Computed values

r2SCAN predicts that interstitial H in Lu6Ta3C8 (P-31m) has a binding energy of one added H atom of 1.44 eV, a volume that one added H atom takes up of -1.3 Å³ and a change of the cell's net moment with one H atom added of -0.88 μB.

r2SCAN predicts that AgPt3F16 (P-1) has a bulk modulus of 23 GPa.